Calculated properties

Crystal & Case & Functional & Remark & Result \\
\hline
clean (110) surface of InAs & F atom (in F5W; bonded to W; F-W 1.90 Å; one of 4 alike) of the adsorbed product of the step WF6 → WF5* + F*, coverage 0.64 per nm² & r²SCAN ΔSCF on r²SCAN+rVV10 geometries & not checked against measurements; the product may have lower forms & initial-state part of the F 1s shift (relative to F bonded to W in gaseous WF6) -0.91 eV \\
fluorinated (111) face of bixbyite-structured In$_{2}$O$_{3}$ carrying 3.4 bridging fluorine atoms per square nanometer & F atom (in F5Mo; bonded to Mo; one of 3 alike) of reacted MoF6 (split into F5MoO (with O from the slab, on In) and F (on In)), coverage 0.56 per nm² & r²SCAN ΔSCF on r²SCAN+rVV10 geometries & not checked against measurements; other products may be lower & initial-state part of the F 1s shift (relative to F bonded to Mo in gaseous MoF6) -0.78 eV \\